[DFT (r2SCAN)] Zn4Cd2S2Te3Se (space group C2): volume = 23.8 Å³/atom
[hybrid DFT (HSE06)] Zr2Mg, film, in (10-11) orientation,, thickness ≈ 14 Å, Ca substituted for the outermost Mg: density of states within about 0.2 eV of the Fermi level = 0.742 states/eV per atom
[r2SCAN+D3(BJ)-ATM+SOC] AlB2-type YB2 (space group P6/mmm), Ti substituting for Y, 1 in 8: substitution energy = -0.37 eV
[rVV10] ordered Hf0.75Ti0.25Bi (space group Pmmn), two-dimensional structure, thickness 1 layer: cleavage energy = 0.53 J/m2
[hybrid DFT (HSE06)] Co3W2 (space group Fdd2): theoretical band gap = 0.00 eV
[r2SCAN+D3(BJ)+SOC] Sb3Se2 (space group R-3m), neutral Sb interstitial, 35-atom cell, Sb-rich (remark: doubtful: it includes the strain energy of another functional's geometry): formation energy = 0.77 eV
[rev-vdW-DF2] AuYSi (space group P-6m2), neutral Si antisite on the Au site (SiAu), 36-atom cell, μi = μi(pure element) (remark: doubtful: it includes the strain energy of another functional's geometry): formation energy = 0.53 eV
[AM05] BaCaCu2Si2 (space group P-3m1) (remark: without LO-TO splitting): highest zone-center phonon frequency = 303 cm-1
[r2SCAN+SOC] MoNb6(1 0 0) slab (space group C2/m), film 5.1 angstroms in thickness: theoretical band gap = 0.00 eV
[DFT (PBEsol)] GaCoRhNb(1 1 0) slab (space group F-43m), film 8.6 angstroms in thickness: net magnetic moment = 0.03 μB/atom
[PET-OMat-S (machine-learned potential)] Ca3Sr3As4P2 (space group P-62m), neutral Ca antisite on the Sr site (CaSr), 36-atom cell, μi = μi(pure element): formation energy = -0.03 eV
[HSEsol] IrLa2O5 (space group I-4), substitutional S on the O site (SO) (next to 1 Ir), 1 in every 20 substituted: density of states within about 0.4 eV of the Fermi level = 0.004 states/eV per atom, net spin moment of the cell = 0.000 μB, largest spin moment on one atom = 1.367 μB
[r2SCAN+D4] AuNa2Rb3Sb2 (space group R-3m): formation energy = -0.56 eV/atom
[DFT (PBEsol)] SnLiBr3(11-20) slab (space group R3c), film 3.6 angstroms in thickness: mean distance to the nearest neighbour = 2.523 Å, distance between the film's outermost nuclei = 5.113 Å, shortest distance between two atoms = 2.482 Å
[hybrid DFT (HSE06)] IrGa2 (space group P-62m) (remark: doubtful: it includes the strain energy of another functional's geometry): formation energy = -0.49 eV/atom
[WC] K3CrO8 (space group I-42m): largest spin moment on one atom = 0.938 μB